Task: estimate the OFR2 result for β1-trinickel silicide (under +2.4% shear between [110] and [001]).
Answer: computed bandgap energy 0.00 eV
Experimentally, unstrained Ni3Si (Pm-3m) has a band gap of 0 eV (metallic, no gap).